Computed values

Formula  Space group  System  Functional  Remark  Result
LaSbS2F2  Pmn21  +0.75% biaxial strain in the (001) plane  DFT (PBEsol)  -  volume 18.7 Å³ per atom
Eu3Bi2  No. 164  -  hybrid DFT (HSE06)  -  lowest optical phonon at the zone centre (negative if imaginary) 51.35 cm⁻¹
AgAl3  Pmmm  -  DFT (r2SCAN)  -  density of states within about 0.2 eV of the Fermi level 0.308 states/eV per atom; Drude plasma energy (mean over directions) 9.543 eV; resistivity times mean free path, ρλ (mean over directions) 7.553 10⁻¹⁶ Ω m²
TlPSSe2  No. 71  -  DFT (PBEsol)  -  bulk modulus 19 GPa
Sc4InGeC2  P-6m2  -  SevenNet-l3i5 (machine-learned potential)  without LO-TO splitting  highest zone-center phonon frequency 533 cm⁻¹
YInP2O8  No. 119  -  revM11  -  calculated band gap 11.30 eV
ordered Ge1.5Si1.5C  No. 25  under 3 GPa  DFT (r2SCAN)  -  volume 15.5 Å³ per atom
Sn2PtS4Se2  P3m1  -  r2SCAN+D3(BJ)  -  calculated smallest direct gap 1.646 eV